DFT results

Y6C3Se2S in C2/m, no. 12 by HISS => energy of mixing ΔE_mix (reference states: Y2CS and Y2CSe, both in space group R-3m) 5.137 meV atom⁻¹